First-principles data

formula & space group & case & theory & longest distance from Zn to its first shell of neighbours [Å] & strain normal to the (001) plane [%] \\
\hline
monoclinic MgZnO$_2$ & C2/m & (001) biaxial strain, ε = -1.5% & r2SCAN & 2.150 & 1.004 \\